crystal; space group; case; experiment; functional; remark; result
IrRu₃; P3m1; -; -; r²SCAN; doubtful: the k-mesh, or the interpolation on it, may be too coarse; electronic DOS in a window of about ±0.4 eV centered on the Fermi energy 0.801 states/eV per atom
Sn₆Cu₅Co; R3̄; -; -; r²SCAN; -; atomic volume 18.2 Å^3/atom
Sc2InGa4AlAs8; Pm; -; -; GW (G0W0@r2SCAN); -; calculated VBM–CBM gap 1.27 eV
Sr2MgS3; P-3m1; -; -; r2SCAN+D3(BJ); -; calculated VBM–CBM gap 2.88 eV
WV₃TiTa; R3m; -; -; r²SCAN; -; "density 10.20 g cm⁻³; ⟨dNN⟩ 2.676 Å; Ta–neighbour distance averaged over the 16 closest atoms 3.005 Å; Ti–neighbour distance averaged over the 16 closest atoms 3.005 Å"
CuAg₅; P4/mmm; neutral vacancy on the Ag sublattice (site 3 of 3), Cu-rich limit, 24-atom supercell; -; r2SCAN+SOC; doubtful: it includes the strain energy of another functional's geometry; formation enthalpy 0.99 eV
Sc₂S₃; C2/c; P substitutional on S (site 1 of 2), on 1 of 30 sublattice sites; undoped Sc2S3 (Fddd): band gap = 2.78 eV; HSE; -; "calculated width of the largest electronic gap close to EF 1.546 eV; calculated energy gap between occupied and unoccupied states 1.546 eV; total magnetization of the cell 1 μB"
Ga2TeS; -; neutral Ga vacancy (next to 1 Ga and 3 S) in a sheet, 48-atom cell; -; TM; doubtful; work function Φ 5.06 eV
Zn₃CdS₂Te₂(112̄0) slab; P3m1; d_slab = 10.3 Å; -; GGA-PBEsol; -; valence band maximum below the vacuum level 5.34 eV
CdSnO3; Pnma; Bi substituting for Sn, 1 in 8; -; mBEEF; doubtful: it includes the strain energy of another functional's geometry; substitution energy E_sub 2.97 eV
Al₂ScLa(110) slab; P4/mmm; d_slab = 5.0 Å; -; HSE; doubtful: it includes the strain energy of another functional's geometry; surface energy γ 1.05 J/m²
NaBH₃; P1̄; -; -; TM; doubtful; direction-averaged hole mass mh (harmonic mean) 1.417 m0
D019 GaFe₃; P6₃/mmc; As substitutional on Ga, on 1 of 6 sublattice sites; -; r²SCAN; -; "electronic DOS in a window of about ±0.4 eV centered on the Fermi energy 0.589 states/eV per atom; degree of spin polarisation around EF -40.32 %; total magnetization of the cell 45.4 μB; largest atomic spin magnetic moment 2.673 μB"
CdIn4P4Se; R3m; (11-20) surface, 8.4 Å film; -; HSE; -; calculated VBM–CBM gap 1.92 eV
AgNi₄La₂Ge₃; C222; Ga substitutional on Ge (4-fold site), on 1 of 9 sublattice sites; -; r²SCAN; -; electronic DOS in a window of about ±0.4 eV centered on the Fermi energy 0.706 states/eV per atom
CuSr₂Ba(112̄0) slab; R3̄m; d_slab = 6.5 Å; -; GGA-PBEsol; -; surface energy γ 0.49 J/m²